DFT results

WC gives MoNbV4 (F-43m) an atomic volume of 14.3 Å^3/atom.
r2SCAN gives Ru2Rh (I4/mmm) a calculated electronic band gap of 0.00 eV.
EAM (force field) gives TiMo2Pt (Ama2) a G_Hill of 80.27 GPa, a Young's modulus (Voigt–Reuss–Hill average) of 213.9 GPa, a Poisson's ratio (Hill) of 0.332, a longitudinal sound velocity v_l (polycrystalline) of 5.380 km/s, a shear sound speed (polycrystalline) of 2.696 km/s and a Θ_D (elastic) of 354.7 K.
PBEsol gives Pt5NiSi3 (Amm2) (remark: without LO-TO splitting) a highest Γ-point phonon frequency of 417 cm^-1.
r2SCAN predicts that Zr2CdZn6 (P6/mmm) has a formation energy per atom of -0.21 eV per atom.
HSE06 gives Sr3InPO3 (P6_3/mmc) a calculated smallest direct gap of 0.833 eV.
PBEsol+U+SOC predicts that LuIrSi3 (I4mm) has a density of states within about 0.2 eV of the Fermi energy of 0.260 states/eV per atom.
r2SCAN gives Lu4N2S2Se (C2/m) a lattice parameter a of 12.64 Å, a lattice parameter b of 3.744 Å, a unit-cell edge length c of 9.740 Å, a theoretical density of 7.913 g/cm^3, an average nearest-neighbor distance ⟨d_NN⟩ of 2.314 Å and a β (conventional cell) of 127.5 °.
r2SCAN gives Cd5S4Se (R3m) an atomic volume of 26.0 Å^3/atom.
HSE06 predicts that AuGeTe4 (C2/m) (-2.4% biaxial strain in the (010) plane) has an atomic volume of 26.3 Å^3/atom.
HSE06 gives rocksalt ScS (Fm-3m) (-0.75% uniaxial strain along [001]) a density of states within about 0.2 eV of the Fermi energy of 0.415 states/eV per atom, an average v_F of 9.251 10⁵ m/s, an energy relative to the unstrained structure of 0.754 meV atom⁻¹ and an axial stress under uniaxial loading (tensile positive) of -1.913 GPa.
PET-OMat-S+D3(BJ) (machine-learned potential) gives Cu2TeI2Br4 (P-1) a G_Hill of 8.86 GPa, a Young's modulus (Voigt–Reuss–Hill average) of 22.88 GPa, a maximum phonon frequency at Γ (simulation cell) of 201.5 cm^-1, an E_mix (ref. Cu2TeBr6 and Cu2TeI6, both R-3) of 2.838 meV atom⁻¹ and a Poisson's ratio (Hill) of 0.292.
WC predicts that ordered Mg0.5Zn0.5I (P6_3/mmc) has a calculated electronic band gap of 2.20 eV.
PET-OMat-S (machine-learned potential) predicts that NbPd2P2 (P-3m1) has a G_Hill of 53.12 GPa, a Young's modulus (Voigt–Reuss–Hill average) of 143.3 GPa, an elastic stiffness c11 of 232.4 GPa, an elastic stiffness c12 of 138.5 GPa, an elastic stiffness c13 of 121.2 GPa and an elastic stiffness c33 of 201.7 GPa.
r2SCAN gives CrCu3As2 (P-4m2) a density of states within about 0.2 eV of the Fermi energy of 0.455 states/eV per atom, a DOS spin polarization near E_F of 51.01 % and a largest local spin magnetic moment μ_spin of 2.742 Bohr magnetons.
PBEsol predicts that NaInSi (P4/nmm) has a formation energy per atom of 0.05 eV per atom.